{"formula": "MgCdCoAs₂O₈", "sg": "P1, #1", "case": "+1.6% biaxial strain in the (001) plane, other dimensions held", "xc": "r2SCAN", "remark": "doubtful", "hole eff. mass (directional harmonic avg.) [m_e]": 5.560}
{"formula": "Ca₂CdAsBi", "sg": "Cmc2₁, #36", "xc": "r2SCAN", "hole eff. mass (directional harmonic avg.) [m_e]": 0.147}
{"formula": "SrMg₃PbN₄", "sg": "Cm, #8", "case": "+3% uniaxial strain along [001]", "xc": "PBEsol", "remark": "doubtful", "hole eff. mass (directional harmonic avg.) [m_e]": 0.415}
{"formula": "LaMnSbO₆", "sg": "P312, #149", "xc": "PBEsol+U", "remark": "doubtful", "hole eff. mass (directional harmonic avg.) [m_e]": 3.650}
{"formula": "C₆H₅NS₃", "sg": "P2₁/m, #11", "case": "at 1 GPa", "xc": "r2SCAN", "remark": "doubtful", "hole eff. mass (directional harmonic avg.) [m_e]": 3.260}
{"formula": "C₄H₁₀Se", "sg": "P1, #1", "case": "+0.5% biaxial strain in the (010) plane", "xc": "TASK", "hole eff. mass (directional harmonic avg.) [m_e]": 4.497}
{"formula": "MgZrCoIn", "sg": "F-43m", "case": "on the lattice of MgZrIrIn", "xc": "r2SCAN+rVV10", "hole eff. mass (directional harmonic avg.) [m_e]": 1.047}
{"formula": "KAsTi₂O₆", "sg": "Amm2, #38", "case": "at 6 GPa", "xc": "WC", "hole eff. mass (directional harmonic avg.) [m_e]": 1.590}